First-principles data

Q: What does HSE06 ΔSCF on r²SCAN geometries give for amorphous In-Ga oxide (In:Ga = 1:5) (defect-free) (remark: such values missed their lab check; a learned potential made the glass)?
A: The Δ⟨EB(O 1s) − EB(Ga 2p)⟩ relative to crystalline β-Ga2O3, mean of 8 quenched samples is -0.15 eV, the change in the average O 1s minus Ga 2p core-level binding-energy separation with respect to crystalline β-Ga2O3, lowest value among 8 quenched samples is -0.19 eV, the shift in mean EB(O 1s) − EB(Ga 2p) with respect to crystalline β-Ga2O3, largest of 8 quenched samples is -0.11 eV, the 1σ of Δ⟨EB(O 1s) − EB(Ga 2p)⟩ over 8 quenched samples is 0.03 eV, the sample-averaged shift (8 quenched samples) in the mean O 1s minus In 3d binding-energy difference, referenced to crystalline In2O3 is 0.26 eV and the change in the mean O 1s − In 3d binding-energy difference relative to crystalline In2O3, lowest of 8 quenched samples is 0.09 eV.